First-principles data

According to GLLB-SC, Li<sub>3</sub>PS<sub>4</sub> (space group I-42m, no. 121) (+0.75% biaxial strain in the (110) plane) has an electron band mass of 1.31 m₀.
At the r²SCAN level, PbCdSe<sub>2</sub> (space group R3m, no. 160) (remark: doubtful) shows an electron band mass of 0.26 m₀.
At the GGA-PBEsol level, PbBiFeTiO<sub>6</sub> (space group Imm2, no. 44) (+2% biaxial strain in the (001) plane) shows an electron band mass of 1.43 m₀.
According to SCAN, CaZn2P2 (space group P-3m1) (+1% biaxial strain in the (0001) plane) has an electron band mass of 0.33 m₀.
According to GLLB-SC, TiZrS<sub>4</sub> (space group P3m1, no. 156) (+1.5% uniaxial strain along [11-20], other dimensions held) (remark: doubtful) has an electron band mass of 1.04 m₀.
According to LAK, BiScAl<sub>2</sub>O<sub>6</sub> (space group I-42m, no. 121) (at 4 GPa) has an electron band mass of 0.34 m₀.
According to r2SCAN+D3(BJ), RbNa<sub>3</sub>O<sub>2</sub> (space group P-3m1, no. 164) (on the lattice of RbAg3O2) has an electron band mass of 0.30 m₀.
At the GGA-PBEsol level, AlGa<sub>3</sub>O<sub>6</sub> (space group R3, no. 146) (-1.5% biaxial strain in the (0001) plane) shows an electron band mass of 0.26 m₀.
According to GGA-PBE, rhombohedral KNbO3 (space group R3m) (-1% biaxial strain in the (0001) plane) (remark: doubtful) has an electron band mass of 0.91 m₀.
At the GGA-PBE level, Ca5CdO6 (space group Cm) (+1.5% uniaxial strain along [100]) shows an electron band mass of 0.43 m₀.
According to mBJ, Sn4Ge4SeTe7 (space group Cm) (remark: doubtful) has an electron band mass of 0.25 m₀.
At the GFN1-xTB (tight binding) level, 21R-SiC (+0.8% biaxial strain in the (10-10) plane) (remark: doubtful) shows an electron band mass of 0.57 m₀. In the lab, unstrained SiC (α, P63mc) shows an electron mass of 0.6 m_e (averaged effective mass).
At the GGA-PBEsol level, CuInCl<sub>4</sub> (space group R-3m, no. 166) shows an electron band mass of 0.58 m₀.
At the GGA-PBE level, Na<sub>4</sub>SbTaAs<sub>4</sub> (space group I222, no. 23) shows an electron band mass of 0.67 m₀.
According to GGA-PBEsol, Ga<sub>2</sub>Al<sub>2</sub>SnO<sub>8</sub> (space group C2/m, no. 12) has an electron band mass of 0.32 m₀.
At the GGA-PBE level, KNaNiF<sub>4</sub> (space group Fmm2, no. 42) (-0.5% biaxial strain in the (001) plane) shows an electron band mass of 8.87 m₀.
At the RPBE level, rock-salt ZnO (space group Fm-3m) (+0.8% biaxial strain in the (001) plane) shows an electron band mass of 0.20 m₀. In experiments on unstrained ZnO (phase not stated), the electron mass is 0.27 m_e (4 K).
At the GGA-PBE level, La<sub>3</sub>Y<sub>3</sub>TaNbO<sub>14</sub> (space group P1, no. 1) (remark: doubtful) shows an electron band mass of 1.71 m₀.
At the GGA-PBE level, Zr<sub>3</sub>TiO<sub>8</sub> (space group I-42m, no. 121) (-0.75% biaxial strain in the (001) plane) shows an electron band mass of 2.85 m₀.
At the LDA level, LiCaP (space group P-62m, no. 189) (+1% biaxial strain in the (0001) plane) shows an electron band mass of 0.35 m₀.
At the GGA-PBE level, YIn<sub>3</sub>Al<sub>2</sub>N<sub>6</sub> (space group Cm, no. 8) shows an electron band mass of 0.16 m₀.
According to PBE+D3(BJ), GeSe<sub>2</sub> (space group P3<sub>2</sub>21, no. 154) has an electron band mass of 0.45 m₀.
According to GFN1-xTB (tight binding), WMo<sub>2</sub>S<sub>4</sub>Se<sub>2</sub> (space group P3m1, no. 156) (+2.25% uniaxial strain along [1-100]) (remark: doubtful: it relaxed to a cell whose proportions differ from the given one's by over 8%) has an electron band mass of 0.82 m₀.
At the GGA-PBE level, Mg<sub>2</sub>AsF (space group R3m, no. 160) shows an electron band mass of 0.12 m₀.
According to LDA, GaAl3N4 (space group Cm) has an electron band mass of 0.30 m₀.
According to WC, ScBN2 (space group P3m1) (remark: doubtful) has an electron band mass of 0.91 m₀.
According to r²SCAN, Na<sub>2</sub>SrSiS<sub>4</sub> (space group I-42m, no. 121) has an electron band mass of 0.51 m₀.
At the GGA-PBE level, CsBaI<sub>3</sub> (space group Pm-3m, no. 221) shows an electron band mass of 0.39 m₀.
According to GLLB-SC, hexagonal GaN has an electron band mass of 0.18 m₀. When GaN (P63mc) is measured, the electron mass is 0.2 m_e (wurtzite, at band edge).
At the GGA-PBE level, zinc-blende ZnTe shows an electron band mass of 0.09 m₀. Measurements on it find an electron mass of 0.122 m_e (cubic).
According to GGA-PBE, cubic perovskite PbTiO<sub>3</sub> (remark: doubtful) has an electron band mass of 0.70 m₀.
According to GGA-PBE, ScLuO<sub>3</sub> (space group R3, no. 146) has an electron band mass of 4.32 m₀.